DFT-PBEsol predicts that the (100) BaIr<sub>2</sub>GaSn surface (P4/nmm) (slab thickness = 4.4 Å) (remark: doubtful) has a density of states within about 0.2 eV of the Fermi level of 0.458 states/eV per atom.